HgRh2NiC (P4/mmm)
functional: PBEsol
formation energy: 0.03 eV per atom

In3Ni2RuMg3 (P-62m)
functional: HSE06
formation energy: -0.10 eV per atom